DFT results

Within N12-SX, a nanosheet of molybdenum ditelluride is found to have a computed largest spacing between adjacent energy levels near the Fermi level of 1.522 eV and a computed HOMO-LUMO energy gap ΔE$_{HL}$ of 1.522 eV.